Computed values

Formula  System  Theory  Remark  Result
Mg at the coincidence interface of Cu(111) with N-terminated TiN(111)  one solute atom per 0.66 nm², matched at 4:3 surface cells, rotated by 30°, TiN strained by -2.4% and -2.4%  GGA-PBEsol  not checked against measurements; an idealized interface, with no sites tried inside the TiN; the two sides sheared, so it depends on the coverage  min E$_{seg}$ vs. substitutional solute in bulk Cu (E$_{seg}$ < 0: segregation favored) -1.02 eV
sigma-5 (210)[001] symmetric tilt grain boundary in fcc Cu with W impurity  one Cu atom replaced by solute per 0.86 nm² of GB, 1.7 Å from the boundary plane  r²SCAN  this method missed its lab check  solute segregation energy, referenced to a substitutional site in bulk Cu (negative values favour segregation) -0.26 eV
Mg at the coincidence interface of Cu(111) with Ti(0001)  substituting on the most open Cu site, one solute atom per 0.66 nm², matched at 4:3 surface cells, rotated by 30°, Ti strained by -0.6% and -0.6%  r²SCAN  not checked against measurements; an idealized interface, with no sites tried inside the Ti  solute segregation energy, referenced to a substitutional site in bulk Cu (negative values favour segregation) 0.20 eV
P segregant at the coincidence interface between Cu(111) and β-Si$_{3}$N$_{4}$(0001)  substituting at the Cu site of greatest compression, areal density one solute per 0.50 nm², 9:1 cell matching, rotation angle 0°, Si$_{3}$N$_{4}$ in-plane strains of -0.3% and -0.3%  r²SCAN  not checked against measurements; an idealized interface, with no sites tried inside the Si3N4  solute segregation energy, referenced to a substitutional site in bulk Cu (negative values favour segregation) -0.10 eV
Zr at the Cu(111)‖3C-SiC(111) coincidence interface, SiC being Si-terminated  substitution at the most open Cu site, coverage one solute per 0.72 nm², 13 and 9 surface cells matched, relative rotation 13.9°, SiC strained -1.4% and -1.4%  r²SCAN  not checked against measurements; an idealized interface, with no sites tried inside the SiC  solute segregation energy, referenced to a substitutional site in bulk Cu (negative values favour segregation) -0.54 eV
Mg at the Cu(111)/TaN(0001) coincidence interface with Ta-terminated WC-type TaN  substitution at the most open Cu site, coverage one solute per 0.66 nm², 4 and 3 surface cells matched, relative rotation 30°, TaN strained -0.6% and -0.6%  r²SCAN  not checked against measurements; an idealized interface, with no sites tried inside the TaN  solute segregation energy, referenced to a substitutional site in bulk Cu (negative values favour segregation) 0.20 eV
interfacial Zn at coincident Cu(111)/Ru(0001)  substituting on the most open Cu site, one solute atom per 0.72 nm², matched at 13:12 surface cells, rotated by 16.1°, Ru strained by -2.7% and -2.7%  r²SCAN  not checked against measurements; an idealized interface, with no sites tried inside the Ru  solute segregation energy, referenced to a substitutional site in bulk Cu (negative values favour segregation) -0.08 eV
Bi at the coincidence interface of Cu(111) with O-terminated α-Al2O3(0001)  substituting on the most compressed Cu site, one solute atom per 0.72 nm², matched at 13:4 surface cells, rotated by 13.9°, Al2O3 strained by -4.2% and -4.2%  r²SCAN  not checked against measurements; an idealized interface, with no sites tried inside the Al2O3; the host has moments that may be an artifact; the solute relaxes over 1 Å off that site  solute segregation energy, referenced to a substitutional site in bulk Cu (negative values favour segregation) -1.69 eV
interfacial Zn in the Cu(111)/bcc-Ta(110) coincidence-lattice supercell  0.78 nm² of interface per solute atom, supercell with 14:10 surface cells, rotation angle 10.2°, in-plane strains in Ta of 3.1% and -2.7%  RPBE  not checked against measurements; an idealized interface, with no sites tried inside the Ta  min E$_{seg}$ vs. substitutional solute in bulk Cu (E$_{seg}$ < 0: segregation favored) -0.09 eV
Ti at the Cu(111)/N-terminated wurtzite AlN(000$\bar{1}$) coincidence interface  one solute per 0.72 nm² of interface, lattice-matched at 13:9 surface cells with a 13.9° twist, mismatch strain of -2.2% and -2.2% taken up by AlN  RPBE  not checked against measurements; an idealized interface, with no sites tried inside the AlN  min E$_{seg}$ vs. substitutional solute in bulk Cu (E$_{seg}$ < 0: segregation favored) -1.79 eV
Cl dopant at the coincidence-site-lattice interface between Cu(111) and two stacked graphene sheets  substituting on the most compressed Cu site, one solute atom per 0.66 nm², matched at 12:13 surface cells, rotated by 16.1°, graphene strained by -1.5% and -1.5%  r2SCAN+rVV10  not checked against measurements; an idealized interface, with no sites tried inside the graphene  solute segregation energy, referenced to a substitutional site in bulk Cu (negative values favour segregation) -0.12 eV